HSE06 predicts that an O vacancy near the interface of nitrided SiO2 on the polar faces of 4H-SiC (3.0 Å into the amorphous SiO2 from interface 1, the Si face, (0001), of 4H-SiC against nitrided SiO2, at a site bonded to 2 Si) (remark: one site in one model) has a total spin moment in charge state +1 of 1 μ_B, a minimum silicon–silicon separation across the vacancy in the +1 charge state of 4.13 angstrom and a Hirshfeld spin moment of the Si atom carrying the most spin, charge state +1 of 0.60 μ_B.